At the r²SCAN level, SrIrAs in P2$_1$3 shows a reflectance (450 nm) of 51 %, a reflectance (550 nm) of 53 %, a reflectance (633 nm) of 42 % and a reflectance (650 nm) of 41 %.
At the r²SCAN level, Ba$_7$Ir(BO$_3$)$_6$ in R-3 shows an other spins edge below the valence band top of 0.20 eV and an other spins edge above the conduction band bottom of 2.56 eV.
At the r²SCAN level, Ti2FeIr2AgAl2 in P-4m2 shows a resistivity times mean free path along worst axis of 17.3 ×10⁻¹⁶ Ω m².
According to r2SCAN+U+rVV10 shifted to the HSE06 gap, In$_2$TiF$_8$ in C2/m has an onset of direct absorption at 1 per μm of 3.11 eV, a computed onset above band gap of 0.14 eV, an onset of direct absorption at 10 per μm of 3.74 eV, a direct absorption at 589 nm of 0.00 per μm and an efficiency of an ideal solar cell 0.5 μm thick by direct absorption of 3.2 %.